NaLi2Y3S6 (C2/m) / r²SCAN+SOC (remark: doubtful) / average electron effective mass: 0.51 mₑ
tetragonal Ca<sub>4</sub>Hf<sub>3</sub>O<sub>10</sub> (I4/mmm, tetragonal) / DFT-HSE06 / volume: 13.7 Å^3/atom